First-principles data

With HSE06+D3(BJ), we obtain for an S vacancy near the interface of an amorphous HfO2 layer on a MoS2 monolayer (1.5 Å into the monolayer MoS2 from interface 1, at a site bonded to 3 Mo) (remark: one site in one model; shallow levels aren't counted; a nearby site is lower; a lower state of another sort isn't counted; a broken-symmetry spin state) a ground-state charge for an electron chemical potential at the VBM of monolayer MoS2 of 1 e and a q_stable (EF = E_CBM of monolayer MoS2) of -2 e.
Calculations on an O dangling bond (backed by one Si) near the interface of amorphous SiO2 on monolayer MoS2 (0.7 Å into the amorphous SiO2 from interface 2) with r2SCAN+rVV10 (remark: one site in one model; shallow levels aren't counted; includes a wider rearrangement of the stack; the defect moves or rebonds away from this site) yield a ground-state charge for an electron chemical potential at the VBM of monolayer MoS2 of 1 e and a q_stable (EF = E_CBM of monolayer MoS2) of -1 e.